First-principles data

Formula & Case & Functional & Remark & Result \\
\hline
amorphous SiO$_2$ with 4.1 OH/nm² & reaction O-[C6H12BO2]* + MoCl5 → O-MoCl4* + [C6H12BO2]Cl at a full inhibitor layer of pinacolborane (bound by HBpin + H* → BC6H12O2* + H2; 2.8 per nm²), in-plane cell area 1.45 nm², pressure of the gas 10 Pa & transition-state theory on HSE06-D3(BJ)//r2SCAN+rVV10 & not checked against measurements; one patch of a glass that a learned potential made; the reference layer relaxed to a lower form; the slab has a lower form; with estimated vibrations & log10(net TOF / s⁻¹) at 250 °C, without competing reactions -15.7; log10(net TOF / s⁻¹) at 400 °C, without competing reactions -12.3; log10(net TOF / s⁻¹) at 550 °C, without competing reactions -10.1 \\
O-MoO$_2$Cl*-bearing amorphous Ta$_2$O$_5$ surface with 4.7 OH per nm², made by O-H* + MoO$_2$Cl$_2$ → O-MoO$_2$Cl* + HCl & reaction MoO2Cl* + H2 → MoHOCl(OH)*, in-plane cell area 1.27 nm², pressure of the gas 10 Pa & transition-state theory on optB88-vdW//r2SCAN+rVV10 & not checked against measurements; one patch of a glass that a learned potential made; the adsorbed and transition states count from slightly different forms of the surface; the precursor's own reaction is doubtful; the product can fall back, so it assumes a further step that takes 1 s; the reference surface relaxed to a lower form; the slab has a lower form; with estimated vibrations & log10(net TOF / s⁻¹) at 150 °C, without competing reactions -16.9; log10(net TOF / s⁻¹) at 250 °C, without competing reactions -15.8; log10(net TOF / s⁻¹) at 350 °C, without competing reactions -15.1; log10(net TOF / s⁻¹) at 450 °C, without competing reactions -14.7 \\
amorphous HfO$_2$ with 6.7 OH/nm² & reaction BuPO3H2 → PC4H10O3* + H* (BuPO3H2 = butylphosphonic acid), in-plane cell area 1.19 nm², pressure of the gas 10 Pa & transition-state theory on r2SCAN+rVV10 & this method missed its lab check on sticking probabilities; no saddle was found; one patch of a glass that a learned potential made; the product can fall back, so it assumes a further step that takes 1 s & log10(net TOF / s⁻¹) at 150 °C, without competing reactions 4.3; log10(net TOF / s⁻¹) at 250 °C, without competing reactions 4.3; log10(net TOF / s⁻¹) at 350 °C, without competing reactions 1.7; log10(net TOF / s⁻¹) at 450 °C, without competing reactions -1.0 \\
amorphous Si3N4 with 4.3 NH2 and 4.3 NH per nm² & reaction Mo(PhEt)2 → Mo(PhEt)* + PhEt (Mo(PhEt)2 = bis(ethylbenzene)molybdenum), 1.16 nm² cell, gas at 10 Pa & transition-state theory on optB88-vdW//r2SCAN+rVV10 & r2SCAN+rVV10 missed its lab check on sticking probabilities; a lower path may exist; a structure isn't fully relaxed; an upper limit; crowded by its periodic images; from a constrained structure, not a true saddle; its edge-sharing tetrahedra may be unusually reactive; one patch of a glass that a learned potential made; the slab has a lower form; with estimated vibrations & log10(net TOF / s⁻¹) at 150 °C, without competing reactions -10.7; log10(net TOF / s⁻¹) at 250 °C, without competing reactions -9.1; log10(net TOF / s⁻¹) at 350 °C, without competing reactions -8.1; log10(net TOF / s⁻¹) at 450 °C, without competing reactions -7.3 \\
clean TiN(100) & reaction [C4H11O3Si]* + Ru(tmm)(CO)3 → [C4H11O3Si]Ru(tmm)(CO)2* + CO (Ru(tmm)(CO)3 = tricarbonyl(trimethylenemethane)ruthenium) at a full inhibitor layer of butyltrihydroxysilane (bound by Si(nBu)(OH)3 → SiC4H11O3* + ½ H2; 5.6 per nm²), in-plane cell area 1.78 nm², pressure of the gas 10 Pa & transition-state theory on r2SCAN+rVV10 & not checked against measurements; from a constrained structure, not a true saddle; its electronic state is in doubt; the final products' energy is unknown; with estimated vibrations & log10(net TOF / s⁻¹) at 150 °C, without competing reactions -94.7; log10(net TOF / s⁻¹) at 250 °C, without competing reactions -77.1; log10(net TOF / s⁻¹) at 350 °C, without competing reactions -65.1 \\
amorphous Al2O3 with 7.2 OH per nm² & reaction O-H* + MoO2Cl2 → O-MoO2Cl* + HCl at a full inhibitor layer of pivalic acid (bound by tBuCOOH + OH* → C5H9O2* + H2O; 3.6 per nm²), less one molecule per cell,, 1.11 nm² cell, gas at 10 Pa & transition-state theory on HSE06-D3(BJ)//r2SCAN+rVV10 & not checked against measurements; from a constrained structure, not a true saddle; one patch of a glass that a learned potential made; the slab has a lower form; the true top may be higher; with estimated vibrations & log10(net TOF / s⁻¹) at 250 °C, without competing reactions 0.5; log10(net TOF / s⁻¹) at 400 °C, without competing reactions 0.4; log10(net TOF / s⁻¹) at 550 °C, without competing reactions 0.3 \\
bare Cu(111) & reaction Hf(OiPr)4 → C12H27HfO4* + H* (by C-H scission; Hf(OiPr)4 = tetraisopropoxohafnium), 1.48 nm² cell, gas at 10 Pa & transition-state theory on r2SCAN+rVV10 & this method missed its lab check on sticking probabilities; assumes that the H is carried off; with estimated vibrations & log10(net TOF / s⁻¹) at 150 °C, without competing reactions 1.1; log10(net TOF / s⁻¹) at 250 °C, without competing reactions 3.1; log10(net TOF / s⁻¹) at 350 °C, without competing reactions 3.8; log10(net TOF / s⁻¹) at 450 °C, without competing reactions 3.3 \\
clean (110) surface of tungsten & reaction Mo(cht)(CO)3 → Mo(cht)(CO)2* + CO* (Mo(cht)(CO)3 = tricarbonyl(cycloheptatriene)molybdenum) at a full inhibitor layer of trimethoxy(propyl)silane (bound by Si(nPr)(OMe)3 → SiC5H13O2* + CH2O* + ½ H2; 2.0 per nm²), in-plane cell area 1.48 nm², pressure of the gas 10 Pa & transition-state theory on r2SCAN+rVV10 & not checked against measurements; from a constrained structure, not a true saddle; the inhibitors move aside, over an unknown barrier; the product can fall back, so it assumes a further step that takes 1 s; with estimated vibrations & log10(net TOF / s⁻¹) at 150 °C, without competing reactions -5.5; log10(net TOF / s⁻¹) at 250 °C, without competing reactions -6.4; log10(net TOF / s⁻¹) at 350 °C, without competing reactions -8.3 \\